formula & symmetry & method & hyperbolic window width [eV] & average interband ε₂ between 800 and 2500 nm \\
\hline
orthorhombic Ni$_{5}$Al$_{3}$Ge$_{2}$ & Cmcm, No. 63 & r2SCAN meta-GGA & 0.00 & 30 \\
BaCuZn3 & Cmcm & r2SCAN meta-GGA & 0.00 & 48 \\